| Crystal | Symmetry | System | Functional | WF [eV] |
|---|---|---|---|---|
| Sc3P2S | P-3m1 | (01-12)-oriented surface | r2SCAN | 3.37 |
| Na4Au2O | P4/nmm | (203)-oriented surface | r2SCAN | 2.50 |
| HoScNi | Pnma | (012) surface, no spin | r2SCAN | 3.21 |
| SrHgZn4 | P-6m2 | (11-22)-oriented surface | r2SCAN | 3.60 |